- TiZrS4Br4 (C2, No. 5): vdW-DF-C09 hole conductivity effective mass (directional harmonic mean) 2.050 mₑ, frequency of the highest optical mode at Γ in the computed cell 542.1 1/cm
- InLuYF7 (Amm2, No. 38): BEEF-vdW hole conductivity effective mass (directional harmonic mean) 4.201 mₑ
- IrNaCs2Cl6 (P-3m1, No. 164): r2SCAN hole conductivity effective mass (directional harmonic mean) 3.422 mₑ
- ZnH2CdO2Cl2 (P3m1): r2SCAN hole conductivity effective mass (directional harmonic mean) 1.417 mₑ
- Cd2ZrO4 (Imma): vdW-DF3-opt2 hole conductivity effective mass (directional harmonic mean) 1.489 mₑ
- ZnCd2MgTe4 (R3m, No. 160): AM05+U hole conductivity effective mass (directional harmonic mean) 0.229 mₑ
- Al2GaIn3N6 (P3m1, No. 156): rev-vdW-DF2 hole conductivity effective mass (directional harmonic mean) 0.301 mₑ
- ScYRb2Se3S (Pm, No. 6): PBEsol hole conductivity effective mass (directional harmonic mean) 0.420 mₑ, modulus of rigidity (Hill average) 26.24 GPa, VRH-averaged elastic modulus E 65.32 GPa, frequency of the highest optical mode at Γ in the computed cell 262.1 1/cm, ΔH_mix relative to Rb2YScSe4 (P2/m) and Rb2YScS4 (P2/m) 1.181 meV/atom, isotropic Poisson ratio (VRH) 0.245